crystal; space group; system; theory; ionization energy [eV]; lab value
Li3PSe4; I-42m; (100) surface, 8.9 Å film; HSE06 hybrid DFT; 6.04; -
(101̄0) wurtzite gallium mononitride surface; -; thickness t = 13.9 Å; DFT (PBEsol); 5.76; "GaN (P63mc): ionisation energy = 7.5 eV (p-type; sum of electron affinity and band gap)"